First-principles data

PET-OMat-S (machine-learned potential) predicts that monoclinic TiNaSe₂ (C2/c, monoclinic) has a modulus of rigidity (Hill average) of 11.10 GPa, a Young's modulus E in the Hill approximation of 26.60 GPa, a ν (Hill average) of 0.198, an isotropic aggregate V_P of 2.828 km s⁻¹, an isotropic aggregate V_S of 1.735 km s⁻¹ and a Θ_D (elastic) of 193.1 K. PET-OMat-S (machine-learned potential) predicts that cubic SnNiAg (F4̄3m, cubic) has a modulus of rigidity (Hill average) of 24.18 GPa, a Young's modulus E in the Hill approximation of 66.80 GPa, a C11 of 128.4 GPa, a C12 of 76.15 GPa, a C44 of 22.98 GPa and a ν (Hill average) of 0.381.